{"formula": "Sr2OTe", "sg": "P4/nmm", "xc": "HSEsol", "enthalpy of formation [eV per atom]": -2.16}
{"formula": "ZrPt2Cu", "sg": "#123", "xc": "r²SCAN", "enthalpy of formation [eV per atom]": -0.74}
{"formula": "Zr2BS MAX phase", "xc": "r²SCAN", "enthalpy of formation [eV per atom]": -1.38}
{"formula": "CaCdO2", "sg": "#123", "xc": "r2SCAN0", "enthalpy of formation [eV per atom]": -2.24}
{"formula": "CuGa3As2Se2", "sg": "#115", "xc": "HSE06", "enthalpy of formation [eV per atom]": -0.53}
{"formula": "Ba3Tl4Pb7", "sg": "#12", "xc": "r²SCAN", "enthalpy of formation [eV per atom]": -0.39}
{"formula": "Al4SiO8", "sg": "P-1", "xc": "r²SCAN", "enthalpy of formation [eV per atom]": -3.20}
{"formula": "HgCrO4", "sg": "Cmcm", "xc": "r2SCAN+rVV10", "enthalpy of formation [eV per atom]": -1.35}
{"formula": "Ca2PdH4", "sg": "#139", "xc": "HSEsol", "enthalpy of formation [eV per atom]": -0.67}
{"formula": "KSrLaWO6", "sg": "#134", "xc": "HSE06", "enthalpy of formation [eV per atom]": -2.69}
{"formula": "Fe2Ir", "sg": "#63", "case": "ISPIN = 1", "xc": "r²SCAN", "enthalpy of formation [eV per atom]": 0.43}
{"formula": "D023 MnPd3", "sg": "#139", "xc": "r²SCAN", "enthalpy of formation [eV per atom]": -0.37}
{"formula": "LaBiO2I2", "sg": "Pmma", "xc": "r2SCAN+D4", "enthalpy of formation [eV per atom]": -2.10}
{"formula": "BaAu4Ga4", "sg": "#137", "xc": "r²SCAN", "enthalpy of formation [eV per atom]": -0.47}
{"formula": "In4Sb3P", "sg": "#25", "xc": "r2SCAN+rVV10", "enthalpy of formation [eV per atom]": -0.21}
{"formula": "Pd4Cu5Sb", "sg": "P-1", "xc": "r²SCAN", "enthalpy of formation [eV per atom]": -0.17}